Cu diffusion along the Σ3(111)[1-10] symmetric tilt GB in fcc Rh was studied in DFT-PBEsol (remark: the same calculation in r2SCAN missed its lab check), where its ΔE for moving the solute from its most stable bulk Rh site to the segregation site (negative = downhill) equals -0.11 eV.